Computed values

Task: estimate the DFT (PBE) result for InScO3 (P63/mmc).
Answer: cell parameter a 3.458 Å and length of lattice vector c 12.69 Å

Task: estimate the r2SCAN+rVV10 result for Fe substituting for Mn in InMnH3 (R3m) (25% Fe).
Answer: density of states within about 0.4 eV of the Fermi energy 0.212 states/eV per atom, DOS spin polarization near EF 24.05 %, total spin magnetic moment of the cell 4.816 μ_B and largest on-site spin moment 1.476 μ_B